DFT results

Compound; Method; Remark; log10 of the forward rate constant in s⁻¹ at 200 °C; log10 of the forward rate constant in s⁻¹ at 300 °C; log10 of the forward rate constant in s⁻¹ at 400 °C; log10 of the reverse reaction rate per site in s⁻¹ at unit coverages and 300 °C
surface decomposition of C₂H₅* to C₂H₄* + H* on the Al termination of RuAl(100); harmonic transition-state theory on optB88-vdW//rev-vdW-DF2; the same calculation in rev-vdW-DF2 missed its lab check on barriers; 1.3; 3.4; 4.8; 6.3